First-principles data

WS2, doped with 10^20.5 cm⁻³ Ta, grown at 950 °C with anion share 0.7 and 10^−3.5 bar of hydrogen, annealed at 425 °C by HSE06 defect energies with mass action (remark: hydrogen from H2 or its compound with the anion, whichever gives it the lower chemical potential; an upper limit) → log₁₀ of the charge carried by compensating defects in e per cm³ 12